DFT results

In the lab, WPbO4 (I41/a) shows a = 5.44, c = 12.01 Å (tetragonal). Within PBEsol, scheelite-type WPbO₄ (I4₁/a) is found to have a lattice constant a of 5.457 Å and a lattice constant c of 11.94 Å.

Within r2SCAN, SnGeS₂ (P2₁/m) (remark: doubtful: it includes the strain energy of another functional's geometry) is found to have a formation energy of -0.37 eV per atom.

Within r2SCAN, Cu₂SrAs₂ (I4/mmm) is found to have a volume of 19.0 Å³ per atom.

Within PBEsol, the PbMgS₂ (0 1 0) surface (Pmmn) (17.1 Å thin film) is found to have an electron affinity of 3.16 eV.

Within PBE, Ti₂ZrHfPb₄O₁₂ (I4mm) is found to have a calculated band gap of 2.31 eV.

Within r2SCAN, the V₃B₂ (1 0 0) surface (P4/mbm) (5.7 Å thin film) is found to have a surface energy of 4.14 J/m².

Within r2SCAN, Hf₅CN₄ (I4/m) is found to have a density of states within about 0.2 eV of the Fermi level of 0.262 states/eV per atom.

Within PBEsol+D3(BJ), Bi₄AsSe₄Br (C2/m) is found to have a calculated band gap of 0.00 eV.

Within r²SCAN+rVV10, a neutral Ta-on-Te antisite defect (site 1 of 3) in Mo₃TaS₅Te₃ (Pm) (24-atom cell, chemical potentials of the pure elements) (remark: doubtful: it includes the strain energy of another functional's geometry) is found to have a formation energy of 2.06 eV.

Sb substituting for Mo in TiMoTe4 (P-6m2) (1 in 4) was studied in TPSS, where its density of states within about 0.4 eV of the Fermi level equals 0.656 states/eV per atom.

the orthorhombic NaBF₄ (0 0 1) surface (6.9 Å thin film) was studied in PBE, where its electron affinity equals 1.73 eV.

Al3Sn (I4/mmm) was studied in revPBE+SOC (remark: doubtful: it includes the strain energy of another functional's geometry), where its formation energy equals 0.18 eV per atom.

Within RPBE, the Bi₂AlGa (112̄0) surface (P3m1) (8.9 Å thin film) is found to have an ionization potential of 4.30 eV.

A neutral O interstitial in InGaAl2O6 (R3) (40-atom cell, from the pure elements) was studied in PBE (remark: doubtful: it includes the strain energy of another functional's geometry), where its formation energy equals 2.93 eV.

Within r2SCAN, the 2H-ZnS (112̄0) surface (7.7 Å thin film) is found to have a mean distance to the nearest neighbour of 2.269 Å, a distance between the film's outermost nuclei of 5.961 Å and a shortest distance between two atoms of 2.242 Å.

Within PET-OMat-S (machine-learned potential), a P dopant on a Te site (next to 3 Mg and 1 Zn) in ZnMgTe₂ (P3m1) (1/18 substitution) is found to have a substitution energy of 0.95 eV.

Within PBEsol, the MnNa₂N₂ (112̄0) surface (P3̄m1) (5.9 Å thin film) (remark: doubtful) is found to have a net magnetic moment of 0.14 μB per atom.

A P dopant on a Se site in HfSe₂ (P3̄m1) (-3% biaxial strain in the (0001) plane, 1/18 doping) was studied in PBE+D3(BJ), where its lattice constant a equals 3.604 Å, its lattice constant c equals 6.102 Å, its mean distance from the doped site to its 3 nearest neighbours equals 2.521 Å and its change in volume per atom equals -0.673 %.

Within r2SCAN, Ba₂N (R3̄m) (remark: doubtful) is found to have a formation energy of -0.62 eV per atom.

Within PBE, a neutral Mg-on-Al antisite defect in T2-Al₂MgC₂ (30-atom cell, chemical potentials of the pure elements) (remark: doubtful: it includes the strain energy of another functional's geometry) is found to have a formation energy of 2.07 eV.

A Fe dopant on a Co site in Co₂Hf (Fd3̄m) (1/16 substitution) was studied in PBEsol (remark: doubtful), where its density of states within about 0.4 eV of the Fermi level equals 1.283 states/eV per atom, its spin polarisation near the Fermi level equals -9.69 %, its net spin moment of the cell equals 3.844 μB and its largest spin moment on one atom equals 1.397 μB.

Experimentally, bulk CaO (NaCl type, Fm-3m) has a smallest direct gap of 6.88 eV (single crystal, 2 K, direct gap at X point). the CaO (1 1 0) surface (5.1 Å thin film) was studied in HSE06@PBE, where its calculated smallest direct gap equals 2.840 eV.

Within optB88-vdW, GaSc3O6 (R3) is found to have a formation energy of -3.54 eV per atom.

B substituting for C in TiTaC2 (R-3m) (1 in 14) was studied in PBEsol, where its density of states within about 0.4 eV of the Fermi level equals 0.287 states/eV per atom.

Within PBE, W3Al (Immm) is found to have a calculated band gap of 0.00 eV.

A Ti dopant on an In site in InKTe₂ (I4/mcm) (1/8 substitution) was studied in HSE06 (remark: doubtful), where its calculated widest gap near the Fermi level equals 1.538 eV.

Al₂B₁₂CN₁₃ (P1) (two solute atoms far from each other) was studied in rVV10 (remark: doubtful: the reference from which the result counts may be unsound), where its interaction energy of the pair (negative for attraction) equals -0.541 eV.

Within revTPSS, a neutral interstitial O atom in InF₃ (R3̄c) (32-atom simulation cell, In-rich chemical potentials) (remark: doubtful: it includes the strain energy of another functional's geometry) is found to have a formation energy of 2.35 eV.

Within PBE, a neutral Ti vacancy defect (site 2 of 3) in Al₂NbTi₃C₂ (P3m1) (32-atom supercell) (remark: doubtful) is found to have a density of states within about 0.4 eV of the Fermi level of 0.549 states/eV per atom.

Within PET-OMat-S (machine-learned potential), the (010) surface of Ti2HfCN2 (Imm2) (4.3 Å film) is found to have a surface energy of 1.40 J/m².

the VWO₄ (1 0 0) surface (Cmmm) (13.3 Å thin film) was studied in PBE, where its surface energy equals 0.78 J/m².

Within PBE, the (110) surface of Mo (Im-3m) (8.9 Å film) is found to have a density of states within about 0.2 eV of the Fermi level of 0.954 states/eV per atom.